{"compound": "F6SnTi", "space_group": "P2/c", "method": "r2SCAN+rVV10 shifted to the HSE06 gap", "energy at which direct absorption first reaches 1 per micrometre [eV]": 4.42, "theoretical blueshift of the absorption onset from the bandgap [eV]": 0.10, "energy at which direct absorption first reaches 10 per micrometre [eV]": 4.60, "α at 589 nm (direct transitions only) [per μm]": 0.00, "limiting efficiency of a 0.5-micrometre-thick solar cell based on the direct absorption spectrum [%]": 0.0}
{"compound": "Pb8Zr5Ti3O24", "space_group": "Pm", "method": "r2SCAN shifted to the HSE06 gap", "energy at which direct absorption first reaches 1 per micrometre [eV]": 3.94, "theoretical blueshift of the absorption onset from the bandgap [eV]": 0.32, "energy at which direct absorption first reaches 10 per micrometre [eV]": 4.42, "α at 589 nm (direct transitions only) [per μm]": 0.00, "limiting efficiency of a 0.5-micrometre-thick solar cell based on the direct absorption spectrum [%]": 0.1}
{"compound": "BeS2Zn", "space_group": "P3m1", "method": "r2SCAN shifted to the HSE06 gap", "energy at which direct absorption first reaches 1 per micrometre [eV]": 4.50, "theoretical blueshift of the absorption onset from the bandgap [eV]": 0.28, "energy at which direct absorption first reaches 10 per micrometre [eV]": 5.52, "α at 589 nm (direct transitions only) [per μm]": 0.00, "limiting efficiency of a 0.5-micrometre-thick solar cell based on the direct absorption spectrum [%]": 0.0}
{"compound": "F4KLa", "space_group": "Pnma", "method": "r2SCAN shifted to the HSE06 gap", "energy at which direct absorption first reaches 1 per micrometre [eV]": 9.43, "theoretical blueshift of the absorption onset from the bandgap [eV]": 0.07, "energy at which direct absorption first reaches 10 per micrometre [eV]": 9.59, "α at 589 nm (direct transitions only) [per μm]": 0.00, "limiting efficiency of a 0.5-micrometre-thick solar cell based on the direct absorption spectrum [%]": 0.0}
{"compound": "C7H5NO5", "space_group": "P-1", "method": "r2SCAN+rVV10 shifted to the HSE06 gap", "energy at which direct absorption first reaches 1 per micrometre [eV]": 3.49, "theoretical blueshift of the absorption onset from the bandgap [eV]": 0.02, "energy at which direct absorption first reaches 10 per micrometre [eV]": 3.54, "α at 589 nm (direct transitions only) [per μm]": 0.00, "limiting efficiency of a 0.5-micrometre-thick solar cell based on the direct absorption spectrum [%]": 1.3}
{"compound": "CeHf3O8", "space_group": "P-1", "method": "r2SCAN shifted to the HSE06 gap", "energy at which direct absorption first reaches 1 per micrometre [eV]": 4.01, "theoretical blueshift of the absorption onset from the bandgap [eV]": 0.08, "energy at which direct absorption first reaches 10 per micrometre [eV]": 4.19, "α at 589 nm (direct transitions only) [per μm]": 0.00, "limiting efficiency of a 0.5-micrometre-thick solar cell based on the direct absorption spectrum [%]": 0.0}
{"compound": "Fe2La2O7Ra", "space_group": "I4/mmm", "method": "r2SCAN+U shifted to the HSE06 gap", "energy at which direct absorption first reaches 1 per micrometre [eV]": 3.88, "theoretical blueshift of the absorption onset from the bandgap [eV]": 0.16, "energy at which direct absorption first reaches 10 per micrometre [eV]": 3.99, "α at 589 nm (direct transitions only) [per μm]": 0.00, "limiting efficiency of a 0.5-micrometre-thick solar cell based on the direct absorption spectrum [%]": 0.1}
{"compound": "La2LuO7Sb", "space_group": "Imma", "method": "r2SCAN shifted to the HSE06 gap", "energy at which direct absorption first reaches 1 per micrometre [eV]": 4.77, "theoretical blueshift of the absorption onset from the bandgap [eV]": 0.43, "energy at which direct absorption first reaches 10 per micrometre [eV]": 5.87, "α at 589 nm (direct transitions only) [per μm]": 0.00, "limiting efficiency of a 0.5-micrometre-thick solar cell based on the direct absorption spectrum [%]": 0.0}
{"compound": "TlZnBr3", "space_group": "P1", "method": "r2SCAN shifted to the HSE06 gap + SOC", "energy at which direct absorption first reaches 1 per micrometre [eV]": 4.10, "theoretical blueshift of the absorption onset from the bandgap [eV]": 0.13, "energy at which direct absorption first reaches 10 per micrometre [eV]": 4.42, "α at 589 nm (direct transitions only) [per μm]": 0.00, "limiting efficiency of a 0.5-micrometre-thick solar cell based on the direct absorption spectrum [%]": 0.0}
{"compound": "Cl3Fr", "space_group": "Pnma", "method": "r2SCAN+rVV10 shifted to the HSE06 gap", "energy at which direct absorption first reaches 1 per micrometre [eV]": 3.92, "theoretical blueshift of the absorption onset from the bandgap [eV]": 0.10, "energy at which direct absorption first reaches 10 per micrometre [eV]": 4.65, "α at 589 nm (direct transitions only) [per μm]": 0.00, "limiting efficiency of a 0.5-micrometre-thick solar cell based on the direct absorption spectrum [%]": 0.1}
{"compound": "CCuFKO3", "space_group": "Pmc2_1", "method": "r2SCAN shifted to the HSE06 gap", "energy at which direct absorption first reaches 1 per micrometre [eV]": 3.82, "theoretical blueshift of the absorption onset from the bandgap [eV]": 0.10, "energy at which direct absorption first reaches 10 per micrometre [eV]": 3.94, "α at 589 nm (direct transitions only) [per μm]": 0.00, "limiting efficiency of a 0.5-micrometre-thick solar cell based on the direct absorption spectrum [%]": 0.2}
{"compound": "C16H20N2O6", "space_group": "P-1", "method": "r2SCAN+rVV10 shifted to the HSE06 gap", "energy at which direct absorption first reaches 1 per micrometre [eV]": 4.42, "theoretical blueshift of the absorption onset from the bandgap [eV]": 0.02, "energy at which direct absorption first reaches 10 per micrometre [eV]": 4.42, "α at 589 nm (direct transitions only) [per μm]": 0.00, "limiting efficiency of a 0.5-micrometre-thick solar cell based on the direct absorption spectrum [%]": 0.0}
{"compound": "CuO14S2Te2Tm2", "space_group": "P-1", "method": "r2SCAN shifted to the HSE06 gap", "remark": "4f levels left out", "energy at which direct absorption first reaches 1 per micrometre [eV]": 4.71, "theoretical blueshift of the absorption onset from the bandgap [eV]": 0.38, "energy at which direct absorption first reaches 10 per micrometre [eV]": 6.58, "α at 589 nm (direct transitions only) [per μm]": 0.00, "limiting efficiency of a 0.5-micrometre-thick solar cell based on the direct absorption spectrum [%]": 0.0}
{"compound": "HNaSeZn", "space_group": "R-3m", "method": "r2SCAN shifted to the HSE06 gap", "energy at which direct absorption first reaches 1 per micrometre [eV]": 3.53, "theoretical blueshift of the absorption onset from the bandgap [eV]": 0.25, "energy at which direct absorption first reaches 10 per micrometre [eV]": 4.15, "α at 589 nm (direct transitions only) [per μm]": 0.00, "limiting efficiency of a 0.5-micrometre-thick solar cell based on the direct absorption spectrum [%]": 1.5}
{"compound": "CuLi4NpO6", "space_group": "C2", "method": "r2SCAN shifted to the HSE06 gap", "energy at which direct absorption first reaches 1 per micrometre [eV]": 3.14, "theoretical blueshift of the absorption onset from the bandgap [eV]": 0.15, "energy at which direct absorption first reaches 10 per micrometre [eV]": 4.15, "α at 589 nm (direct transitions only) [per μm]": 0.00, "limiting efficiency of a 0.5-micrometre-thick solar cell based on the direct absorption spectrum [%]": 2.2}
{"compound": "BiBr6KNa2", "space_group": "R3", "method": "r2SCAN+rVV10 shifted to the HSE06 gap", "energy at which direct absorption first reaches 1 per micrometre [eV]": 4.58, "theoretical blueshift of the absorption onset from the bandgap [eV]": 0.09, "energy at which direct absorption first reaches 10 per micrometre [eV]": 4.60, "α at 589 nm (direct transitions only) [per μm]": 0.00, "limiting efficiency of a 0.5-micrometre-thick solar cell based on the direct absorption spectrum [%]": 0.0}
{"compound": "Ba2CaCuF14Ga2", "space_group": "C2/c", "method": "r2SCAN shifted to the HSE06 gap", "energy at which direct absorption first reaches 1 per micrometre [eV]": 7.61, "theoretical blueshift of the absorption onset from the bandgap [eV]": 2.40, "energy at which direct absorption first reaches 10 per micrometre [eV]": 8.60, "α at 589 nm (direct transitions only) [per μm]": 0.00, "limiting efficiency of a 0.5-micrometre-thick solar cell based on the direct absorption spectrum [%]": 0.0}
{"compound": "Ba2GaO5Y", "space_group": "P2_1/c", "method": "r2SCAN shifted to the HSE06 gap", "energy at which direct absorption first reaches 1 per micrometre [eV]": 5.25, "theoretical blueshift of the absorption onset from the bandgap [eV]": 0.05, "energy at which direct absorption first reaches 10 per micrometre [eV]": 6.15, "α at 589 nm (direct transitions only) [per μm]": 0.00, "limiting efficiency of a 0.5-micrometre-thick solar cell based on the direct absorption spectrum [%]": 0.0}
{"compound": "C14H6F8Si", "space_group": "C2/c", "method": "r2SCAN+rVV10 shifted to the HSE06 gap", "energy at which direct absorption first reaches 1 per micrometre [eV]": 3.89, "theoretical blueshift of the absorption onset from the bandgap [eV]": 0.16, "energy at which direct absorption first reaches 10 per micrometre [eV]": 3.94, "α at 589 nm (direct transitions only) [per μm]": 0.00, "limiting efficiency of a 0.5-micrometre-thick solar cell based on the direct absorption spectrum [%]": 0.2}
{"compound": "C2Cs2O6Zn", "space_group": "R-3m", "method": "r2SCAN+rVV10 shifted to the HSE06 gap", "energy at which direct absorption first reaches 1 per micrometre [eV]": 6.54, "theoretical blueshift of the absorption onset from the bandgap [eV]": 1.30, "energy at which direct absorption first reaches 10 per micrometre [eV]": 6.82, "α at 589 nm (direct transitions only) [per μm]": 0.00, "limiting efficiency of a 0.5-micrometre-thick solar cell based on the direct absorption spectrum [%]": 0.0}
{"compound": "NaTlB2Br8", "space_group": "R-3", "method": "r2SCAN shifted to the HSE06 gap + SOC", "energy at which direct absorption first reaches 1 per micrometre [eV]": 4.90, "theoretical blueshift of the absorption onset from the bandgap [eV]": 0.04, "energy at which direct absorption first reaches 10 per micrometre [eV]": 4.98, "α at 589 nm (direct transitions only) [per μm]": 0.00, "limiting efficiency of a 0.5-micrometre-thick solar cell based on the direct absorption spectrum [%]": 0.0}
{"compound": "F7PbV", "space_group": "P-1", "method": "r2SCAN+rVV10 shifted to the HSE06 gap", "energy at which direct absorption first reaches 1 per micrometre [eV]": 3.19, "theoretical blueshift of the absorption onset from the bandgap [eV]": 0.06, "energy at which direct absorption first reaches 10 per micrometre [eV]": 3.31, "α at 589 nm (direct transitions only) [per μm]": 0.00, "limiting efficiency of a 0.5-micrometre-thick solar cell based on the direct absorption spectrum [%]": 2.8}
{"compound": "Cs4Rb3NaCl8", "space_group": "R-3m", "method": "r2SCAN+rVV10 shifted to the HSE06 gap", "energy at which direct absorption first reaches 1 per micrometre [eV]": 6.16, "theoretical blueshift of the absorption onset from the bandgap [eV]": 0.04, "energy at which direct absorption first reaches 10 per micrometre [eV]": 6.80, "α at 589 nm (direct transitions only) [per μm]": 0.00, "limiting efficiency of a 0.5-micrometre-thick solar cell based on the direct absorption spectrum [%]": 0.0}
{"compound": "AgCl4Na3", "space_group": "I4/mmm", "method": "r2SCAN shifted to the HSE06 gap", "energy at which direct absorption first reaches 1 per micrometre [eV]": 5.25, "theoretical blueshift of the absorption onset from the bandgap [eV]": 1.60, "energy at which direct absorption first reaches 10 per micrometre [eV]": 5.77, "α at 589 nm (direct transitions only) [per μm]": 0.00, "limiting efficiency of a 0.5-micrometre-thick solar cell based on the direct absorption spectrum [%]": 0.0}